First-principles data

KYbBr3 [Pm-3m], +1.5% biaxial strain parallel to (111); r²SCAN+SOC; m_e* 0.38 m0